Computed values

## SrAuSbTe3 in P21/m
HSE12 results
theoretical smallest direct gap: 1.036 eV

## LuBiO4 in P2/c, (010)-oriented surface, 10.8 Å film
rev-vdW-DF2 results
remark: doubtful: the cells may differ in a second way, such as a distortion that only some of them made, so their differences needn't come from the stated change
VBM depth below vacuum: 7.21 eV

## Zr2V3Ir in P6_3/mmc
rev-vdW-DF2 results
mean density of states in a window of roughly ±0.4 eV centred on EF: 1.067 states/eV per atom

## GePTe3 in P2_1/m
rev-vdW-DF2 results
mean density of states in a window of roughly ±0.4 eV centred on EF: 0.478 states/eV per atom

## Mg3Ru3Ga2B in P31m
HSE06 results
mean density of states in a window of roughly ±0.4 eV centred on EF: 0.303 states/eV per atom

## Ru2Si in Pnma, Ni at the Si position, 1 in 8
optB88-vdW results
remark: doubtful: it includes the strain energy of another functional's geometry
energy of substitution: 1.71 eV

## Ca2MgO3 in Immm, (001)-oriented surface, 4.9 Å film
HSE06 results
theoretical smallest direct gap: 2.533 eV

## BaCaNi4Ge2 in P-6m2
HSEsol results
mean density of states in a window of roughly ±0.4 eV centred on EF: 0.436 states/eV per atom